Computed values

ordered Ga0.125Al0.875N [Pm, monoclinic]
functional: DFT (PBEsol)
a-axis length: 7.371 Å
lattice constant b: 3.122 Å
unit-cell parameter c: 7.373 Å
angle β between the conventional lattice vectors a and c: 94.30 deg

ordered CdS0.5Se0.5 (11-20) [P3m1, trigonal], 4.3 Å slab
functional: HSE06+D3(BJ)
theoretical direct gap E_g,dir: 3.173 eV

rock salt zirconium mononitride (110) [Fm-3m, cubic], 6.5 Å slab
functional: rev-vdW-DF2
remark: doubtful: it includes the strain energy of another functional's geometry
surface energy σ: 3.00 J m⁻²

PbSb2O6-type strontium metaantimonate (10-11) [P-31m, trigonal], 3.5 Å slab
functional: DFT-LDA
remark: doubtful: it includes the strain energy of another functional's geometry
surface energy σ: 1.14 J m⁻²